Simulation summary

- isolated Al atom on substrate-free 1T-PtSe2 single layer with a cross-layer Se vacancy pair on nearest-neighbour top and bottom sites, where it lands, in a periodic sheet of 46 atoms: r2SCAN+rVV10 highest occupied molecular orbital (HOMO) energy with respect to the vacuum on the atom's side of the sheet -5.31 eV, lowest unoccupied eigenvalue aligned to the electrostatic vacuum potential on the atom's side -5.07 eV
- metal-ferroelectric-metal stack of (001)-oriented P4mm KNbO3 and Pd(001) electrodes at zero bias, 17 cation planes thick, ending in KO, fcc Pd strained to fit the film, abrupt single-domain model: LDA on r2SCAN+rVV10 geometries (remark: the same calculation in HSE06 missed its lab check; a band edge may be pinned at the Fermi level) electron Schottky barrier height with polarization pointing away from the interface 1.22 eV, φBn at the interface where P points from the film into the electrode 0.54 eV, p-type Schottky barrier with polarisation pointing away from the interface 0.30 eV, hole injection barrier at the electrode to which the polarization points 0.98 eV